## HfNbCSn (P-3m1), (11-20) surface, 8.2 Å film
r2SCAN results
mean distance to the nearest neighbour: 2.350 Å
distance between the film's outermost nuclei: 6.759 Å
shortest distance between two atoms: 2.074 Å

## Y4CSn2(100) (I4/mmm, No. 139), t_film = 9.5 Å
r2SCAN results
mean distance to the nearest neighbour: 2.652 Å
distance between the film's outermost nuclei: 7.603 Å
shortest distance between two atoms: 2.395 Å

## ZrCuSiP (P4/nmm), (100) surface, 7.1 Å film
r2SCAN results
mean distance to the nearest neighbour: 2.418 Å
distance between the film's outermost nuclei: 5.635 Å
shortest distance between two atoms: 2.253 Å

## rubidium permanganate (RbMnO4) (Pnma, No. 62), (001) surface plane, t_film = 11.4 Å
HSE06 results
mean distance to the nearest neighbour: 1.814 Å
distance between the film's outermost nuclei: 10.84 Å
shortest distance between two atoms: 1.566 Å

## magnesium hafnium platinum antimonide MgHfPt2Sb2 (I-42d, No. 122), (110) surface plane, t_film = 6.7 Å
r2SCAN results
mean distance to the nearest neighbour: 2.678 Å
distance between the film's outermost nuclei: 4.955 Å
shortest distance between two atoms: 2.584 Å

## ordered CuIn0.5Al0.5SSe(100) (C2, No. 5), t_film = 8.3 Å
HSE06 results
mean distance to the nearest neighbour: 2.344 Å
distance between the film's outermost nuclei: 8.322 Å
shortest distance between two atoms: 2.213 Å

## CaAu3Sn3 intermetallic (P21/m, No. 11), (010) surface plane, t_film = 4.7 Å
r2SCAN results
mean distance to the nearest neighbour: 2.772 Å
distance between the film's outermost nuclei: 3.630 Å
shortest distance between two atoms: 2.725 Å

## Ti3TaSn2 (P-3m1), (10-10) surface, 16.1 Å film
r2SCAN results
mean distance to the nearest neighbour: 2.765 Å
distance between the film's outermost nuclei: 15.19 Å
shortest distance between two atoms: 2.702 Å

## barium copper germanide BaCuGe3, thin film exposing the (100) face, thickness: approx. 9 Å, indexing: ordered cell, substitution: Au for outermost Cu
PBEsol results
mean distance to the nearest neighbour: 2.669 Å
height between the outermost atoms: 6.858 Å
distance from a replaced site to the nearest atom of the rest of the film: 2.551 Å

## Ta4VMo intermetallic, thin film exposing the (110) face, ca. 9 Å thick, outermost vanadium exchanged for niobium
PBEsol results
mean distance to the nearest neighbour: 2.691 Å
height between the outermost atoms: 6.758 Å
distance from a replaced site to the nearest atom of the rest of the film: 2.729 Å

## Ru2CuAl3 (P4/nmm), (100) surface, 4.2 Å film
r2SCAN results
mean distance to the nearest neighbour: 2.489 Å
distance between the film's outermost nuclei: 2.622 Å
shortest distance between two atoms: 2.442 Å

## Y2CF2, thin film exposing the (11-20) face, thickness: approx. 7 Å, indexing: ordered cell, substitution: Sc for outermost Y
PBEsol results
mean distance to the nearest neighbour: 2.155 Å
height between the outermost atoms: 5.601 Å
distance from a replaced site to the nearest atom of the rest of the film: 2.119 Å

## trilithium niobate (Li3NbO4) (Pmn21, No. 31), (010) surface plane, t_film = 11.2 Å
HSE06 results
mean distance to the nearest neighbour: 1.872 Å
distance between the film's outermost nuclei: 9.127 Å
shortest distance between two atoms: 1.826 Å

## NbAu2Zn3 (P4/mmm), (101) surface, 11.1 Å film
r2SCAN results
mean distance to the nearest neighbour: 2.652 Å
distance between the film's outermost nuclei: 10.47 Å
shortest distance between two atoms: 2.624 Å

## CaMgSbI (R-3m), sheet, 1 layer
HSE06+D3 results
mean distance to the nearest neighbour: 2.989 Å
height between the outermost atoms: 11.03 Å
lattice constant a: 4.603 Å

## strontium platinum germanide SrPtGe (P213, No. 198), (001) surface plane, t_film = 6.6 Å
r2SCAN results
mean distance to the nearest neighbour: 2.593 Å
distance between the film's outermost nuclei: 4.869 Å
shortest distance between two atoms: 2.378 Å

## Ta4Co5 (I4/mmm), (100) surface, 12.0 Å film
PBEsol results
mean distance to the nearest neighbour: 2.476 Å
distance between the film's outermost nuclei: 11.02 Å
shortest distance between two atoms: 2.436 Å

## caesium hexafluoroplatinate(IV) (Cs2PtF6) (Fm-3m, No. 225), (110) surface plane, t_film = 6.3 Å
r2SCAN results
mean distance to the nearest neighbour: 2.199 Å
distance between the film's outermost nuclei: 5.619 Å
shortest distance between two atoms: 1.948 Å

## Sc4Ir3Ag intermetallic (R-3m, No. 166), (11-20) surface plane, t_film = 9.1 Å
r2SCAN results
mean distance to the nearest neighbour: 2.700 Å
distance between the film's outermost nuclei: 7.106 Å
shortest distance between two atoms: 2.576 Å

## HfTi4N5 (Immm), (010) surface, 6.4 Å film
r2SCAN results
mean distance to the nearest neighbour: 2.085 Å
distance between the film's outermost nuclei: 4.471 Å
shortest distance between two atoms: 1.987 Å

## TlLi2AsI6, thin film exposing the (11-20) face, thickness: approx. 11 Å, indexing: ordered cell, substitution: Br for outermost I
PBEsol results
mean distance to the nearest neighbour: 2.759 Å
height between the outermost atoms: 9.593 Å
distance from a replaced site to the nearest atom of the rest of the film: 2.507 Å

## Zr5RuFe4 intermetallic (P4/mmm, No. 123), (110) surface plane, t_film = 6.7 Å
PBEsol results
mean distance to the nearest neighbour: 2.654 Å
distance between the film's outermost nuclei: 4.619 Å
shortest distance between two atoms: 2.557 Å

## Ni2In3 (P-3m1), (11-20) surface, 8.7 Å film
r2SCAN results
mean distance to the nearest neighbour: 2.594 Å
distance between the film's outermost nuclei: 6.850 Å
shortest distance between two atoms: 2.554 Å

## Pt3Cu2 intermetallic (P4/m, No. 83), (110) surface plane, t_film = 12.9 Å
r2SCAN results
mean distance to the nearest neighbour: 2.606 Å
distance between the film's outermost nuclei: 11.85 Å
shortest distance between two atoms: 2.506 Å